Computed values

compound & space group & system & functional & remark & result \\
\hline
KLi4NbO5 & P-1 & neutral Li-on-Nb antisite, 44-atom cell, from the pure elements & AM05 & doubtful: it includes the strain energy of another functional's geometry & formation enthalpy 11.86 eV \\
orthorhombic FeS$_2$ & - & neutral S on the Fe site, 24-atom supercell & LDA & doubtful: the moment doesn't fit the electron count, so bands are partly filled on this k-mesh & cell spin magnetic moment 1.475 Bohr magnetons; largest single-site spin moment (m$_{max}$) 0.290 Bohr magnetons \\
Pb4 S1 Se2 Te1 & P4mm, #99 & (110) surface plane, film thickness 6.1 Å & PBEsol & - & mean distance to the closest neighbouring atom 2.789 Å; separation of the film's two opposite outermost atomic planes 3.630 Å; shortest interatomic distance 2.644 Å \\
BiSb$_3$Se$_2$S$_4$ & - & nanosheet & HSE06@PBE & - & conduction band minimum below the vacuum level 4.88 eV \\